{"compound": "Mg4HgS5", "space_group": "C2/m", "method": "r2SCAN+rVV10", "mean atomic volume [Å3/atom]": 18.9}
{"compound": "PbBiTe2Br", "space_group": "R3m, No. 160", "method": "r2SCAN+rVV10", "E_f [eV atom⁻¹]": -0.53}